{"formula": "Hf3Se2", "sg": "I4/mmm, No. 139", "case": "using the Hf3Te2 cell parameters", "xc": "LDA", "DOS near E_F (about ±0.2 eV) [states/eV per atom]": 0.347}